According to r2SCAN, NaCrTiO4 [Pmc21] has a calculated band gap of 1.58 eV.

At the r2SCAN+rVV10 level, chalcopyrite CuBSe2 shows a calculated band gap of 1.66 eV.

At the r2SCAN level, Rb4Bi2Hf2O9 [R-3m] shows a calculated band gap of 2.98 eV.

According to HSE06+D3, CsCaSb [P4/nmm] has a calculated band gap of 2.41 eV.